Simulation summary

Ti3Pb (P63/mmc) | r2SCAN, with faces that a learned potential relaxed and DFT didn't | 5 nm particle formation energy from slabs optimized with a machine learning potential rather than DFT: 0.121 eV atom⁻¹
monoclinic Ca8CoMn8Si7O32 (Cm, #8) | r2SCAN+U | formation energy from the elements: -2.87 eV atom⁻¹
orthorhombic AgMgF3 (Pnma, #62) | r2SCAN+rVV10 | net magnetic moment μ: 0.00 Bohr magnetons per atom
hexagonal RbMo3S3 (P6_3/m, #176) | DFT-r2SCAN | density ρ: 4.92 g/cm^3 | cohesive energy per atom: 4.73 eV atom⁻¹